{"formula": "AgIn5S8", "sg": "P-42m, #111", "case": "at 300 K", "xc": "r²SCAN+rVV10", "median speed (heat carriers along the worst direction) [km/s]": 1.4, "median lifetime (heat carriers along the worst direction) [ps]": 52}
{"formula": "As2S5", "sg": "Fdd2", "xc": "r²SCAN+rVV10", "volume [Å³/atom]": 27.5}
{"formula": "moganite (silicon(IV) oxide)", "sg": "C2/c, #15", "case": "holes", "xc": "HSE06 with spin–orbit coupling", "remark": "The holes are so heavy that they may hop rather than move in bands, which the calculation assumes", "Seebeck coefficient at 900 K (doping 1e+18 per cm³) [μV/K]": 881, "Seebeck coefficient at 900 K (doping 1e+19 per cm³) [μV/K]": 683, "Seebeck coefficient at 900 K (doping 1e+20 per cm³) [μV/K]": 484, "Seebeck coefficient at 900 K (doping 1e+21 per cm³) [μV/K]": 286}
{"formula": "Zn2AlO2N", "sg": "Cmc21, #36", "case": "at 300 K", "xc": "r²SCAN", "lattice thermal conductivity within one 100 nm grain (a) [W/(m K)]": 8.5, "lattice thermal conductivity within one 100 nm grain (b) [W/(m K)]": 9.8, "lattice thermal conductivity within one 100 nm grain (c) [W/(m K)]": 10}